Calculated properties

- amorphous HfO2 with 6.7 OH per nm², tetrakis(dimethylamido)hafnium adsorbed on a full inhibitor layer of butanoic acid (bound by nPrCOOH + OH* → C4H7O2* + H2O; 5.0 per nm²), less one molecule per cell,, 1.19 nm² cell: r2SCAN+rVV10 (remark: one patch of a glass that a learned potential made) shortest distance from the molecule's H to an inhibitor's H 2.11 Å, height of the precursor's Hf above the undisturbed layer's top heavy atom 1.0 Å, net Bader charge of the adsorbed molecule 0.01 e